ScPt2Zn [I4/mmm] was studied in DFT-r2SCAN, where its DOS at E_F equals 0.27 per eV per atom. Within r²SCAN+U+rVV10, KTiI3 [P1] is found to have an E_hull of 26 meV/atom, a crystallographic density D_x of 4.05 g/cm³ and a DFT+SOC formation energy of -1.247 eV per atom. Ca4AuIn3 [P4/mmm] was studied in DFT-r2SCAN, where its CIE 1976 lightness equals 80, its CIE 1976 a* coordinate equals 5, its b* value equals 5 and its chroma in the CIE L*a*b* colour space equals 7. Within DFT-HSE06, Ce2AgS4 [Fdd2] is found to have a calculated bandgap energy of 0.0 eV.